First-principles data

Compound  Method  Remark  Ti-N bond length within the adsorbate [Å]  N-H bond length within the adsorbate [Å]
Ti(HCl)(NH)Cl2 adsorbate on the N/Ti-terminated TiN(100) facet  rev-vdW-DF2  some starts fell apart, so it may be short-lived  1.80  1.02